Computed values

| Formula | Symmetry | System | Functional | Remark | Work function [eV] |
|---|---|---|---|---|---|
| AgCu3 | Imma | (001) surface, 7.4 Å film | DFT-PBEsol | - | 4.53 |
| BaIrRhB2(100) surface | I-4m2, tetragonal | slab thickness = 7.8 Å | DFT-PBEsol | - | 3.81 |
| FePTe(001) surface | P21/c, monoclinic | slab thickness = 8.2 Å | DFT (LDA) | - | 4.93 |
| Ag5Sn | Cmmm | (010) surface, 6.0 Å film | DFT-r2SCAN | - | 4.10 |
| Ti2InS(11-20) surface | R3m, rhombohedral | slab thickness = 10.0 Å | DFT-PBEsol | - | 3.67 |
| Ti2MoGe2Si4 | - | (001) thin film, approximately 13 Å thick, indexed in the ordered unit cell, with Ni on the outermost Si sites | DFT-HSE06 | - | 4.23 |
| Nb3W2Mo(110) surface | P4mm, tetragonal | slab thickness = 6.8 Å | DFT-r2SCAN | - | 4.64 |
| VTaC2(100) surface | C2/m, monoclinic | slab thickness = 19.4 Å | DFT-HSE06 | - | 3.91 |
| Ti3MoRh2(10-10) surface | P-3m1, trigonal | slab thickness = 11.3 Å | GAM | - | 3.48 |
| Zr8Si(001) surface | I4/mmm, tetragonal | slab thickness = 6.3 Å | DFT-r2SCAN | - | 3.63 |
| Ir3Co(100) surface | Imm2, orthorhombic | slab thickness = 5.4 Å | vdW-DF-C09 | - | 4.57 |
| V2ZnN(10-10) surface | P63/mmc, hexagonal | slab thickness = 12.4 Å | DFT-r2SCAN | - | 4.11 |
| HfCuZn(11-20) surface | P-6m2, hexagonal | slab thickness = 12.8 Å | TASK | - | 4.27 |
| CaC6(10-10) surface | R-3m, rhombohedral | slab thickness = 5.0 Å | DFT-PBEsol | doubtful | 3.38 |
| BaPt2AsSb(010) surface | P21/m, monoclinic | slab thickness = 9.3 Å | r²SCAN+rVV10 | - | 3.79 |
| Ba2P(001) surface | Fd-3m, cubic | slab thickness = 16.4 Å | DFT-PBEsol | - | 2.27 |